Formula, Space group, Functional, Result
HfNbOsB, Amm2, r2SCAN, calculated band gap 0.00 eV
FeAs2, Pnnm, r²SCAN+rVV10, G 130 GPa; modulus of elasticity 305 GPa